Calculations on a neutral Zn_Cd center (6-fold site) in Sn2ZnCd3O8 in Imm2 (28-atom cell) with HSE06 hybrid DFT yield a computed widest DOS gap near the Fermi level EF of 2.001 eV and a computed energy of the lowest unoccupied state relative to the highest occupied state of 2.001 eV.
Calculations on Mg14SiSb in P-6m2 with r2SCAN meta-GGA yield a density of electronic states g(E) within roughly 0.4 eV on either side of the Fermi level of 0.336 states/eV per atom.
With HSE06 hybrid DFT, we obtain for Cu2Ag7 in C2/m an atomic volume of 16.5 Å3/atom.
Calculations on Cd substituting for Cu in delafossite LaCuO2 in R-3m (12.5% Cd) with HSE12 yield a computed widest DOS gap near the Fermi level EF of 2.261 eV, a computed energy of the lowest unoccupied state relative to the highest occupied state of 0.948 eV, a total magnetization of the cell of 1 μB and a maximum local spin moment of 0.152 μB.
Calculations on a (001) slab of MoNb2 in I4/mmm (4.9 Å film) with DFT (PBEsol) yield a γ_surf of 2.70 J/m².
Calculations on the (100) surface of Cd2Zn3S4Se in I-4m2 (7.9 Å film) with AM05 (remark: doubtful: it includes the strain energy of another functional's geometry) yield a γ_surf of 0.44 J/m².
Calculations on Cd2Pd3MnTi2 in Fmmm with PET-OMat-S (machine-learned potential) (remark: doubtful: the cell and its end members may not have kept one structure) yield a formation energy referenced to the P4/mmm phases of TiMn2Cd and TiPd2Cd of 20.20 meV atom⁻¹.
In experiments on undoped CdSe (hexagonal, P63mc), the band gap is 1.74 eV. With HSE06 hybrid DFT, we obtain for a Sb_Cd center in wurtzite CdSe in P63mc (1 in 18) a computed widest DOS gap near the Fermi level EF of 1.228 eV and a computed energy of the lowest unoccupied state relative to the highest occupied state of 0.000 eV.
Calculations on a Te_Se center (site 6 of 7) in Pt2Ti2SSe7 in P3m1 (1 in 21) with rVV10 yield a ΔE_sub of 0.62 eV.
Calculations on a Zn_Fe center (site 2 of 5) in CoFe5 in P-3m1 (10% Zn) with PBEsol+SOC (remark: doubtful: the cells may be in different spin or electronic states, so their differences needn't come from the stated change) yield a density of electronic states g(E) within roughly 0.4 eV on either side of the Fermi level of 1.379 states/eV per atom.
Calculations on Fr2Te3 in Cmc21 with HSE06 hybrid DFT yield a heat of formation of -0.80 eV/atom.
Calculations on a (100) slab of InY2La in I-4m2 (7.1 Å film) with r2SCAN+SOC yield a density of electronic states g(E) within roughly 0.2 eV on either side of the Fermi level of 1.529 states/eV per atom.
With HSE06 hybrid DFT, we obtain for a (10-11) slab of quartz-type GeO2 (10.3 Å film) an EA of 6.18 eV.
With DFT (PBEsol), we obtain for a Hf_Fe center in CsCl-type AlFe (1 in 16) a ΔE_sub of 1.24 eV.
With rev-vdW-DF2, we obtain for a neutral V_Cu center (next to 12 Au) in Cu3Au8 in C2/m (33-atom cell, Cu-rich) (remark: doubtful: it includes the strain energy of another functional's geometry) an E_f of 0.65 eV.
With r2SCAN meta-GGA, we obtain for the (11-20) surface of LaPtAs in P-6m2 (6.5 Å film) a γ_surf of 1.21 J/m².
With r2SCAN meta-GGA, we obtain for Zn substituting for Ga in BaMg2Ag2Ga2 in R-3m (1 in 8) a ΔE_sub of 0.41 eV.
With DFT-LDA, we obtain for Ga15SeN16 in R3m a computed energy of the lowest unoccupied state relative to the highest occupied state of 0.300 eV.
With TM, we obtain for a (100) film of Al3ZnTi2 (about 8 Å thick (on the ordered crystal's own axes), with Sn for the outermost Al) a computed E_gap of 0.00 eV.
With HSE06 hybrid DFT, we obtain for a (10-10) slab of Ga3RuCa2 in P63/mmc (9.5 Å film) a computed E_gap of 0.00 eV.
With HSE06 hybrid DFT, we obtain for a (100) slab of AlAg2 in C2/c (10.6 Å film) (remark: doubtful: it includes the strain energy of another functional's geometry) a γ_surf of 0.97 J/m².
With r2SCAN meta-GGA, we obtain for a neutral V_In center (next to 4 In, 7 Mg and 1 Zn) in In5ZnMg4 in P-1 (30-atom cell, from the pure elements) an E_f of 0.68 eV.
Calculations on V2CaO5 in P21/m with DFT (PBEsol) (remark: doubtful: it relaxed to a cell whose proportions differ from the given one's by over 8%) yield a maximum local spin moment of 0.625 μB.
Calculations on TlKRb2Br4 in P2/m with DD-r2SCANH yield a computed widest DOS gap near the Fermi level EF of 6.322 eV and a computed energy of the lowest unoccupied state relative to the highest occupied state of 6.322 eV.
Calculations on a Cr_Mn center in L21 GaIr2Mn (1 in 8) with r2SCAN meta-GGA yield a ΔE_sub of 0.32 eV.
Calculations on a (110) slab of Pt5Ru3 in P4/mmm (7.7 Å film) with DFT (PBEsol) yield an electron work function of 5.51 eV.
With TASK, we obtain for HgCd4S2TeSe2 in Cm a computed E_gap of 1.20 eV.
With r2SCAN meta-GGA, we obtain for a (001) slab of NiV2Si2 in C2/m (7.6 Å film) a density of electronic states g(E) within roughly 0.2 eV on either side of the Fermi level of 0.653 states/eV per atom.
With PBEsol+SOC, we obtain for a Mn_Fe center in FeAsO4 in C2 (1 in 4) a computed widest DOS gap near the Fermi level EF of 1.009 eV and a computed energy of the lowest unoccupied state relative to the highest occupied state of 1.009 eV.
With HSE06 hybrid DFT, we obtain for the (100) surface of V4W5 in I4/mmm (9.2 Å film) a magnetic moment per atom of 0.54 Bohr magnetons per atom.
With DFT-LDA, we obtain for InGaGe2Te6 in P312 a heat of formation of -0.13 eV/atom.
With HSE06 hybrid DFT, we obtain for In2AgNiPd in P3m1 a density of electronic states g(E) within roughly 0.4 eV on either side of the Fermi level of 0.387 states/eV per atom.